| crystal | symmetry | functional | mass density [g/cm^3] | mean nearest-neighbour (NN) spacing [Å] | unit-cell parameter a [Å] | mean Co-site bond distance (CN = 8) [Å] |
|---|---|---|---|---|---|---|
| cubic Hf2CoCu intermetallic | Fm-3m | r²SCAN | 12.46 | 2.748 | 6.347 | 2.748 |